First-principles data

1. W self-diffusion in bulk bcc W: r²SCAN (remark: this method missed its lab check) migration barrier of the W vacancy 1.92 eV, migration barrier of the W self-interstitial 0.00 eV